In the lab, unstrained Fe3O4 (magnetite, Fd-3m) shows a density of 5.17 g/cm³ (specific gravity). Within PBEsol, cubic Fe3O4 (+1% uniaxial strain along [001]) is found to have a crystallographic density Dx of 5.431 g/cm³, a nearest-neighbor distance averaged over all atoms of 1.905 angstrom, a shortest bond length from O to its first coordination sphere of 1.857 angstrom, a distance from O to its farthest first-shell neighbor of 2.041 angstrom and an average transverse strain of -0.370 %.